Calculations on the tetragonal Ta₂CsCP₂ (001) surface in P4/mmm with PBE yield a WF of 1.77 eV.

Calculations on the Heusler SnTiRu₂ (110) surface in Fm3̄m with r2SCAN+rVV10 yield a WF of 4.45 eV.

With r2SCAN, we obtain for the cubic NiLa (110) surface in Pm3̄m (spin-unpolarized) a WF of 2.46 eV.

Calculations on the trigonal Ba₂P (0001) surface in P3̄m1 with r2SCAN+rVV10 yield a WF of 2.89 eV.

With r2SCAN, we obtain for the tetragonal Hf₄NaSiSb₂ (110) surface in I4/mcm a WF of 3.30 eV.

Calculations on the cubic IrTh (211) surface in Pm3̄m with PBE yield a WF of 3.00 eV.

With r2SCAN, we obtain for the alpha-AuTi (001) surface a WF of 4.80 eV.

With r2SCAN+rVV10, we obtain for the tetragonal Ga₂ZrLi (101) surface in P4/mmm a WF of 3.57 eV.

Calculations on the orthorhombic Tc₄AcSi₂ (010) surface in Cmmm (alternate slab termination) with PBE yield a WF of 1.99 eV.

Calculations on the cubic Pd₃Sr (210) surface in Pm3̄m with r2SCAN yield a WF of 3.32 eV.

With r2SCAN, we obtain for the tetragonal NbGeAs (001) surface in P4/nmm a WF of 5.21 eV.

Calculations on the hexagonal ZrNd₂C₂Se (101̄0) surface in P6₃/mmc with r2SCAN yield a WF of 2.81 eV.

With r2SCAN+rVV10, we obtain for the (111) surface of Ba2Pt in Fm-3m a WF of 2.43 eV.

Calculations on the tetragonal Pd₂B₂O (112) surface in I4/mmm with PBE yield a WF of 4.71 eV.

Calculations on the (105) surface of ThSi2 in I41/amd with PBE yield a WF of 3.63 eV.

With r2SCAN+rVV10, we obtain for the tetragonal titanium hydride (112) surface a WF of 3.28 eV.

Calculations on the orthorhombic Cu₂Ca (011) surface in Imma with PBE yield a WF of 2.72 eV.

Calculations on the (0001) surface of LiPt2 in P63/mmc with PBE yield a WF of 5.75 eV.

Calculations on the orthorhombic Ta₄ZnLiO₁₂ (010) surface in Cmmm with r2SCAN yield a WF of 7.84 eV.

Calculations on the hexagonal Sn₄Zr₅ (112̄0) surface in P6₃/mcm with r2SCAN yield a WF of 3.98 eV.

With r2SCAN, we obtain for the tetragonal GaPt₅P (001) surface in P4/mmm a WF of 5.62 eV.

Calculations on the hexagonal PbPt (101̄0) surface in P6₃/mmc with r2SCAN+rVV10 yield a WF of 4.17 eV.

Calculations on the tetragonal IrLaGe (110) surface in I4₁md with r2SCAN+rVV10 yield a WF of 3.54 eV.

Calculations on the hexagonal TiMg₂O₃ (101̄0) surface in P6₃/mmc with r2SCAN yield a WF of 2.77 eV.

Calculations on the (211) surface of Au2ZrGa in Fm-3m with r2SCAN yield a WF of 4.32 eV.

With r2SCAN, we obtain for the orthorhombic CuPd₃NiSr₅ (010) surface in Cmc2₁ (spin-unpolarized) a WF of 2.30 eV.

Calculations on the tetragonal ScLaSi (001) surface in P4/nmm with r2SCAN yield a WF of 2.41 eV.

With r2SCAN, we obtain for the (100) surface of OsPtSi in Pnma a WF of 4.94 eV.

With r2SCAN, we obtain for the tetragonal BiPdLa (111) surface in P4/nmm a WF of 3.37 eV.

Calculations on the tetragonal OsSrSi (001) surface in P4/nmm with PBE yield a WF of 2.50 eV.

With PBE, we obtain for the cubic Ir₃Th (221) surface in Pm3̄m a WF of 3.92 eV.

Calculations on the tetragonal TlRuLa₂ (110) surface in P4/mmm with r2SCAN+rVV10 yield a WF of 2.80 eV.